Computed values

Formula  Space group  Case  Theory  Density of states within about 0.4 eV of the Fermi level [states/eV per atom]
tetragonal CoGa5  I4/mcm  neutral boron in an interstitial position, 24 atoms per supercell  AM05  0.253